TiC (titanium carbide) (Fm-3m), Vac<sub>Ti</sub><sup>×</sup> center, reconstructed, with host C displaced off the lattice sites, removed Ti referred to the pure element by r²SCAN+rVV10 on rescaled r²SCAN geometries (remark: not checked against measurements) => formation energy 6.71 eV
Al-Sc compound Al<sub>3</sub>Sc (Pm-3m), Vac<sub>Al</sub><sup>×</sup> center, removed Al referred to the pure element by r2SCAN meta-GGA (remark: not checked against measurements) => formation energy 1.53 eV
Ir (Fm-3m), Vac<sub>Ir</sub><sup>×</sup> center by r2SCAN meta-GGA (remark: not checked against measurements) => formation energy 1.64 eV
Ni2Al3 (P-3m1), neutral Al vacancy, the lowest of the inequivalent Al sites, removed Al referred to the pure element by PBEsol on rescaled r²SCAN geometries (remark: not checked against measurements) => formation energy 3.15 eV
Ag (Fm-3m), Vac<sub>Ag</sub><sup>×</sup> center by r2SCAN meta-GGA (remark: not checked against measurements) => formation energy 0.80 eV [measured: Ag (Fm-3m): vacancy formation energy 1.13 eV (monovacancy)]
Mo<sub>3</sub>Si (molybdenum silicide) (Pm-3n), Vac<sub>Si</sub><sup>×</sup> center, removed Si referred to the pure element by r2SCAN meta-GGA (remark: not checked against measurements) => formation energy 3.72 eV
Ir-Al compound IrAl (Pm-3m), Vac<sub>Ir</sub><sup>×</sup> center, removed Ir referred to the pure element by r2SCAN meta-GGA (remark: not checked against measurements; the real crystal is probably full of vacancies, unlike this ideal one) => formation energy 0.67 eV
Fe (Im-3m), Vac<sub>Fe</sub><sup>×</sup> center, ferromagnetic by PBEsol on rescaled RPBE geometries (remark: not checked against measurements) => formation energy 2.44 eV [measured: Fe (bcc, Im-3m): vacancy formation energy 1.54 eV (paramagnetic)]
Ni<sub>2</sub>Si (nickel silicide) (Pnma), Vac<sub>Si</sub><sup>×</sup> center, removed Si referred to the pure element by PBEsol on rescaled r²SCAN geometries (remark: not checked against measurements) => formation energy 2.38 eV
HfC (Fm-3m), neutral Hf vacancy, reconstructed, with host C displaced off the lattice sites, removed Hf referred to the pure element by RPBE on rescaled r²SCAN geometries (remark: not checked against measurements) => formation energy 8.22 eV
V2AlC (P63/mmc), neutral V vacancy, removed V referred to the pure element by RPBE on rescaled r²SCAN geometries (remark: not checked against measurements) => formation energy 3.54 eV
TiB2 (P6/mmm), neutral Ti vacancy, removed Ti referred to the pure element by r²SCAN+rVV10 on rescaled r²SCAN geometries (remark: not checked against measurements) => formation energy 5.31 eV
Ta<sub>2</sub>AlC (tantalum aluminum carbide) (P6<sub>3</sub>/mmc), Vac<sub>C</sub><sup>×</sup> center, removed C referred to the pure element by RPBE on rescaled r²SCAN geometries (remark: not checked against measurements) => formation energy 2.05 eV
Ru-Al compound RuAl (Pm-3m), Vac<sub>Al</sub><sup>×</sup> center, reconstructed, with one Ru atom moved from its own site to a site of Al, removed Al referred to the pure element by PBEsol on rescaled r²SCAN geometries (remark: not checked against measurements) => formation energy 3.80 eV
RuSi (Pm-3m), neutral Si vacancy, removed Si referred to the pure element by r²SCAN+rVV10 on rescaled r²SCAN geometries (remark: not checked against measurements) => formation energy 0.39 eV
VSi<sub>2</sub> (vanadium silicide) (P6<sub>2</sub>22), Va<sub>Si</sub><sup>×</sup> center, removed Si referred to the pure element by r²SCAN+rVV10 on rescaled r²SCAN geometries (remark: not checked against measurements) => formation energy 2.34 eV
Mo-Al compound Mo<sub>3</sub>Al (Pm-3n), Vac<sub>Al</sub><sup>×</sup> center, removed Al referred to the pure element by RPBE on rescaled r²SCAN geometries (remark: not checked against measurements) => formation energy 3.52 eV
TaN (P-62m), neutral N vacancy, removed N referred to the pure element by RPBE on rescaled r²SCAN geometries (remark: not checked against measurements) => formation energy 2.87 eV
Sc-Al compound ScAl (Pm-3m), Vac<sub>Sc</sub><sup>×</sup> center, removed Sc referred to the pure element by PBEsol on rescaled r²SCAN geometries (remark: not checked against measurements) => formation energy 1.32 eV
TiSi2 (Fddd), neutral Ti vacancy, removed Ti referred to the pure element by RPBE on rescaled r²SCAN geometries (remark: not checked against measurements) => formation energy 3.83 eV
MoP (molybdenum phosphide) (P-6m2), Vac<sub>P</sub><sup>×</sup> center, removed P referred to the pure element by PBEsol on rescaled r²SCAN geometries (remark: not checked against measurements) => formation energy 3.19 eV
Ta<sub>2</sub>N (tantalum nitride) (P-31m), Vac<sub>N</sub><sup>×</sup> center, the lowest of the inequivalent N sites, removed N referred to the pure element by RPBE on rescaled r²SCAN geometries (remark: not checked against measurements) => formation energy 2.59 eV
WN (tungsten nitride) (Pm-3m), Vac<sub>N</sub><sup>×</sup> center, removed N referred to the pure element by r2SCAN meta-GGA (remark: not checked against measurements) => formation energy 3.07 eV
VC (vanadium carbide) (Fm-3m), Va<sub>V</sub><sup>×</sup> center, reconstructed, with host C displaced off the lattice sites, removed V referred to the pure element by r²SCAN+rVV10 on rescaled r²SCAN geometries (remark: not checked against measurements; run without spin, though r2SCAN would give the crystal moments) => formation energy 4.73 eV